Computed values

Calculations on TaMoO4 [Cmmm] with r²SCAN+U yield an E_form of -2.69 eV/atom.